Task: estimate the DFT-HSE06 result for K2AuBi (Cmcm).
Answer: calculated direct band gap 1.58 eV and calculated electronic band gap E_g with SOC included 1.28 eV